Calculations on ordered Ta0.5Nb0.5Cl4 in C2 with MACE-MPA-0+D3(BJ) (machine-learned potential) yield a bulk modulus of 14 GPa.
With MACE-MPA-0 (machine-learned potential), we obtain for Na2AgAl3O6 in C2/m a bulk modulus of 140 GPa.
With PET-OMat-S (machine-learned potential), we obtain for tetragonal calcium tungsten oxide a bulk modulus of 73 GPa. In the lab, CaWO4 (I41/a) shows a bulk modulus of 77.28 GPa (tetragonal, 295 K, adiabatic, Hill average of single-crystal elastic constants).
Calculations on AuCuSn2 in P-6m2 with DFT (PBEsol) yield a bulk modulus of 92 GPa.
With MACE-MPA-0+D3(BJ) (machine-learned potential), we obtain for ZnCd4HgS6 in Pm a bulk modulus of 59 GPa.
With DFT (PBEsol), we obtain for RuPd3 in Pm-3m a bulk modulus of 238 GPa.
Calculations on ordered In0.5Ga0.5N in Pmn21 with GFN1-xTB (tight binding) yield a bulk modulus of 87 GPa.
With PET-OMat-S (machine-learned potential), we obtain for TiMoFe2 in P4/mmm a bulk modulus of 196 GPa.
With PET-OMat-S+D3(BJ) (machine-learned potential), we obtain for CsK3Ag4Ti2Te8 in Amm2 a bulk modulus of 24 GPa.
With DFT (PBE), we obtain for Fe2CoPd in P4/mmm a bulk modulus of 173 GPa.
Calculations on Ta2WRu in P4/mmm with DFT (PBEsol) yield a bulk modulus of 270 GPa.
Calculations on SiCO4 in C2221 with DFT (PBEsol) yield a bulk modulus of 53 GPa.
Calculations on Mg4Zn3O7 in R-3m with MACE-MPA-0 (machine-learned potential) yield a bulk modulus of 162 GPa.
Calculations on TiCoNiSi6 in P3m1 with MACE-MPA-0 (machine-learned potential) yield a bulk modulus of 135 GPa.
With DFT (LDA), we obtain for ordered K1.5Na0.5Se in P-4m2 a bulk modulus of 22 GPa.
With GFN1-xTB (tight binding), we obtain for In2Ga3AlAs3P3 in Cm a bulk modulus of 66 GPa.